First-principles data

KAgCrO4 (P-3m1, trigonal)
functional: r2SCAN+U
theoretical density: 4.20 g/cc
energy above the lowest-energy combination of other phases: 57 meV/atom

(SOCl2)(PO2Cl3) (P1, triclinic)
functional: r2SCAN+rVV10
theoretical density: 2.14 g/cc
energy above the lowest-energy combination of other phases: 150 meV/atom
cohesive energy (E_coh): 3.09 eV atom⁻¹

K4LiBO4 (I222)
functional: PBE
theoretical density: 2.62 g/cc
energy above the lowest-energy combination of other phases: 132 meV/atom
cohesive energy (E_coh): 4.02 eV atom⁻¹

Zr2CuH2 (I4/mmm, tetragonal)
functional: r2SCAN+D3
theoretical density: 6.71 g/cc
energy above the lowest-energy combination of other phases: 52 meV/atom
DOS at the Fermi level: 0.66 per eV per atom

Cs3InSn5 (I4mm, tetragonal)
functional: r2SCAN
theoretical density: 4.15 g/cc
cohesive energy (E_coh): 2.56 eV atom⁻¹

ScCrVO7 (P1, triclinic)
functional: r2SCAN+U
theoretical density: 2.95 g/cc
energy above the lowest-energy combination of other phases: 15 meV/atom

KNi2F8 (P-1)
functional: r2SCAN+rVV10
theoretical density: 3.55 g/cc
cohesive energy (E_coh): 3.72 eV atom⁻¹

ferberite (FeWO4) (P2/c)
functional: PBE
theoretical density: 7.48 g/cc
energy above the lowest-energy combination of other phases: 45 meV/atom
cohesive energy (E_coh): 6.07 eV atom⁻¹
measured: density 7.52 g/cm³ (wolframite, 298 K, X-ray diffraction)

Ti3NTe (Cmcm, orthorhombic)
functional: r2SCAN
theoretical density: 6.30 g/cc
energy above the lowest-energy combination of other phases: 107 meV/atom
cohesive energy (E_coh): 5.31 eV atom⁻¹
DOS at the Fermi level: 0.79 per eV per atom

CaMgFe4P4 (P4/mmm, tetragonal)
functional: r2SCAN+rVV10
theoretical density: 5.12 g/cc
cohesive energy (E_coh): 4.40 eV atom⁻¹
DOS at the Fermi level: 0.358 per eV per atom

Li6Pr2BC (C2/m, monoclinic)
functional: r2SCAN+rVV10
theoretical density: 2.63 g/cc
energy above the lowest-energy combination of other phases: 19 meV/atom
DOS at the Fermi level: 0.44 per eV per atom

Na2(OH)I (Cmcm, orthorhombic)
functional: PBE
theoretical density: 1.96 g/cc
energy above the lowest-energy combination of other phases: 26 meV/atom
cohesive energy (E_coh): 3.05 eV atom⁻¹

LiCuTe (F-43m)
functional: r2SCAN
theoretical density: 5.48 g/cc
energy above the lowest-energy combination of other phases: 77 meV/atom
cohesive energy (E_coh): 3.14 eV atom⁻¹

VIBr2 (Ama2, orthorhombic)
functional: r2SCAN+rVV10
theoretical density: 4.60 g/cc
cohesive energy (E_coh): 3.32 eV atom⁻¹
DOS at the Fermi level: 0.127 per eV per atom

AuInPb (P42/mmc, tetragonal)
functional: r2SCAN
theoretical density: 10.96 g/cc
energy above the lowest-energy combination of other phases: 40 meV/atom
cohesive energy (E_coh): 3.04 eV atom⁻¹
DOS at the Fermi level: 0.40 per eV per atom

VNiSi (Pnma), no spin
functional: r2SCAN
theoretical density: 6.38 g/cc
cohesive energy (E_coh): 5.27 eV atom⁻¹
DOS at the Fermi level: 0.81 per eV per atom

Li5Fe3Ga2O10 (Pm, monoclinic)
functional: r2SCAN+U
theoretical density: 3.86 g/cc

Mn3Fe2Se6 (Pmm2, orthorhombic)
functional: r2SCAN
theoretical density: 4.52 g/cc
cohesive energy (E_coh): 3.75 eV atom⁻¹

Mn2PI (P-3m1, trigonal)
functional: r2SCAN+rVV10
theoretical density: 5.04 g/cc
energy above the lowest-energy combination of other phases: 46 meV/atom
cohesive energy (E_coh): 3.61 eV atom⁻¹

CaGaN (P4/nmm)
functional: r2SCAN
theoretical density: 4.32 g/cc
energy above the lowest-energy combination of other phases: -12 meV/atom
cohesive energy (E_coh): 4.10 eV atom⁻¹
DOS at the Fermi level: 0.14 per eV per atom
measured: CaGaN (phase not stated): density 4.29 g/cm³ (tetragonal)

K2SnS2 (P21/m, monoclinic)
functional: r2SCAN+rVV10
theoretical density: 2.51 g/cc
energy above the lowest-energy combination of other phases: 136 meV/atom
cohesive energy (E_coh): 3.29 eV atom⁻¹

AcCuS2 (Cmc21, orthorhombic)
functional: r2SCAN
theoretical density: 6.64 g/cc
energy above the lowest-energy combination of other phases: 14 meV/atom
cohesive energy (E_coh): 5.03 eV atom⁻¹

LiMnO2 (P21/c, monoclinic)
functional: r2SCAN
theoretical density: 4.29 g/cc
energy above the lowest-energy combination of other phases: 32 meV/atom
cohesive energy (E_coh): 4.79 eV atom⁻¹
measured: LiMnO2 (orthorhombic, Pmmn): density 4.2 g/cm³

Li3ZnScS4 (Pm)
functional: PBEsol
theoretical density: 2.71 g/cc

KTlCu2S2 (P4/nmm)
functional: r2SCAN
theoretical density: 5.71 g/cc
energy above the lowest-energy combination of other phases: 89 meV/atom
cohesive energy (E_coh): 3.31 eV atom⁻¹
DOS at the Fermi level: 0.19 per eV per atom

W2Al (I4/mmm, tetragonal)
functional: PBE
theoretical density: 13.83 g/cc
energy above the lowest-energy combination of other phases: 106 meV/atom
cohesive energy (E_coh): 6.72 eV atom⁻¹
DOS at the Fermi level: 0.79 per eV per atom

LiRe2O6 (P42/mnm, tetragonal)
functional: r2SCAN
theoretical density: 8.68 g/cc
cohesive energy (E_coh): 5.53 eV atom⁻¹
DOS at the Fermi level: 0.358 per eV per atom

Sr2AuN (Cmcm)
functional: PBE
theoretical density: 6.68 g/cc
energy above the lowest-energy combination of other phases: 16 meV/atom
cohesive energy (E_coh): 3.52 eV atom⁻¹
DOS at the Fermi level: 0.09 per eV per atom

ScTiCu4 (F-43m, cubic)
functional: r2SCAN
theoretical density: 6.76 g/cc
cohesive energy (E_coh): 4.14 eV atom⁻¹
DOS at the Fermi level: 1.00 per eV per atom

tetragonal CsN3
functional: r2SCAN+rVV10
theoretical density: 3.46 g/cc
energy above the lowest-energy combination of other phases: -21 meV/atom
cohesive energy (E_coh): 4.04 eV atom⁻¹
measured: density 3.5 g/cm³ (approximate)

La2CoReO6 (Fm-3m, cubic)
functional: r2SCAN
theoretical density: 8.29 g/cc
energy above the lowest-energy combination of other phases: 212 meV/atom
cohesive energy (E_coh): 6.20 eV atom⁻¹

Zr5ZnSb3 (P63/mcm, hexagonal)
functional: r2SCAN
theoretical density: 7.80 g/cc
energy above the lowest-energy combination of other phases: -65 meV/atom
cohesive energy (E_coh): 4.99 eV atom⁻¹
DOS at the Fermi level: 0.42 per eV per atom